{"formula": "zinc oxide (ZnO)", "sg": "#186", "xc": "r²SCAN", "largest longitudinal e [C/m²]": 1.06, "largest longitudinal d [pC/N]": 8.3, "largest shear d [pC/N]": 13.9, "size of hydrostatic d [pC/N]": 0.0, "largest longitudinal g [mV m/N]": 86.3, "largest thickness coupling k2 [%]": 5.4}
{"formula": "silver bismuth sulfide (Ag3BiS3)", "sg": "#161", "xc": "r²SCAN", "largest longitudinal e [C/m²]": 0.83, "largest longitudinal d [pC/N]": 42.5, "largest shear d [pC/N]": 48.1, "size of hydrostatic d [pC/N]": 22.5, "largest longitudinal g [mV m/N]": 287, "largest thickness coupling k2 [%]": 15.2}
{"formula": "Zn2AlO2N", "sg": "Cmc21", "xc": "r²SCAN", "largest longitudinal e [C/m²]": 0.86, "largest longitudinal d [pC/N]": 5.2, "largest shear d [pC/N]": 8.5, "size of hydrostatic d [pC/N]": 1.2, "largest longitudinal g [mV m/N]": 52.8, "largest thickness coupling k2 [%]": 2.8}
{"formula": "zinc indium selenide (ZnIn2Se4)", "sg": "#111", "xc": "r2SCAN+rVV10 and r2SCAN", "largest longitudinal e [C/m²]": 0.28, "largest longitudinal d [pC/N]": 4.4, "largest shear d [pC/N]": 7.9, "size of hydrostatic d [pC/N]": 0.0, "largest longitudinal g [mV m/N]": 46.7, "largest thickness coupling k2 [%]": 1.0}
{"formula": "SrGeO3", "sg": "P212121", "xc": "r²SCAN", "largest longitudinal e [C/m²]": 0.11, "largest longitudinal d [pC/N]": 1.6, "largest shear d [pC/N]": 3.8, "size of hydrostatic d [pC/N]": 0.0, "largest longitudinal g [mV m/N]": 17.8, "largest thickness coupling k2 [%]": 0.1}
{"formula": "barium tritelluride (BaTe3)", "sg": "#113", "xc": "r2SCAN+rVV10 and r2SCAN", "largest longitudinal e [C/m²]": 0.02, "largest longitudinal d [pC/N]": 0.2, "largest shear d [pC/N]": 2.9, "size of hydrostatic d [pC/N]": 0.0, "largest longitudinal g [mV m/N]": 1.2, "largest thickness coupling k2 [%]": 0.0}
{"formula": "CsTbSiS4", "sg": "#19", "xc": "r2SCAN+rVV10 and r2SCAN", "largest longitudinal e [C/m²]": 0.01, "largest longitudinal d [pC/N]": 0.1, "largest shear d [pC/N]": 2.6, "size of hydrostatic d [pC/N]": 0.0, "largest longitudinal g [mV m/N]": 1.3, "largest thickness coupling k2 [%]": 0.0}
{"formula": "ferroelectric lead bismuth niobate", "xc": "r²SCAN", "largest longitudinal e [C/m²]": 7.41, "largest longitudinal d [pC/N]": 166, "largest shear d [pC/N]": 390, "size of hydrostatic d [pC/N]": 52.1, "largest longitudinal g [mV m/N]": 92.2, "largest thickness coupling k2 [%]": 53.5}